crystal & system & theory & result \\
\hline
α-phase Al2O3(0001) surface after hydroxylation, with an areal density of bridging OH of 15.3 nm⁻² & reaction O-AlH2(NEtMe2)* + H2O → O-AlH(OH)(NEtMe2)* + H2 (co-reactant's ligand exchange; following O-H* + AlH3(NEtMe2) → O-AlH2(NEtMe2)* + H2; the grafted Al is bonded to one O and one OH of the surface), 1.37 nm² cell & r2SCAN+rVV10 & zero-point correction to the adsorption energy before reaction 0.06 eV \\
α-cristobalite SiO2(101) surface with 4.9 single silanols/nm² & etch step (*O)SiF3 + FNO(g) → *ONO + SiF4(g) (FNO breaking the last Si-O back bond; once the site has reacted with 2 HF), 1.63 nm² cell & r2SCAN+rVV10 & zero-point correction to the adsorption energy before reaction 0.04 eV; zero-point correction to the reaction energy (from the separated reactants to the separated products) 0.01 eV \\
Si(100)-(2×1), with one H on each dimer atom & reaction Si-H* + Cu(hfac)2 → Si-Cu(hfac)* + Hhfac (ligand exchange on a hydrogen-ended surface), 1.18 nm² cell & r2SCAN+rVV10 & zero-point correction to the adsorption energy before reaction 0.00 eV; zero-point correction to the reaction energy (from the separated reactants to the separated products) 0.07 eV \\